DFT results

Task: estimate the r2SCAN+rVV10 result for NbSrRbSe4 (P21/m, monoclinic).
Answer: distance to the next valence band 0.02 eV

Task: estimate the r2SCAN result for TaSr2Na3S6 (C2/m, monoclinic).
Answer: distance to the next valence band 0.00 eV